Hg4SSeTe2 [P-42m, tetragonal] by r2SCAN => calculated band gap 0.00 eV
ordered Si0.5Sn0.5 [Cm, monoclinic], 6 GPa by HSE06 (remark: doubtful) => calculated band gap 0.21 eV
ZrReSn2S8 [C2/m, monoclinic] by HSE06 => calculated band gap 0.00 eV
Ta2Nb2AsN3 [Pmm2, orthorhombic] by HSE06 => calculated band gap 0.40 eV